{"formula": "low-density amorphous InGaZnO4 (5.24 g/cm³)", "case": "Ga atom (bonded to 4 O at 1.83 to 1.88 Å), pristine structure from quench run 5", "xc": "HSE06 on r²SCAN geometries", "remark": "such values missed their lab check; a learned potential made the glass", "gallium-71 quadrupolar coupling C_Q [MHz]": -22.6}